Calculated properties

DFT-LDA gives tetragonal cesium copper gold carbide (Cs<sub>2</sub>CuAuC<sub>4</sub>) (space group P4/mmm) (remark: without LO-TO splitting) a highest zone-center phonon frequency of 2009 cm⁻¹.
DFT (PBEsol) predicts that monoclinic manganese vanadium boride (MnV<sub>5</sub>B<sub>8</sub>) (space group C2) (-1% biaxial strain in the (100) plane) has a lattice constant a of 4.202 Å, a lattice constant b of 12.94 Å, a lattice constant c of 4.149 Å, a density of 5.832 g/cm³, a mean distance to the nearest neighbour of 1.924 Å and a shortest distance from B to its first shell of neighbours of 1.713 Å.
r²SCAN50 predicts that rhombohedral Zr<sub>3</sub>PtS<sub>6</sub>Se<sub>2</sub> (space group R-3m) (-0.8% uniaxial strain along [0001]) has a calculated smallest direct gap of 3.404 eV.
PET-OMat-S (machine-learned potential) predicts that tetragonal MnPt<sub>7</sub> intermetallic (space group I4/mmm) has a formation energy of -0.20 eV per atom.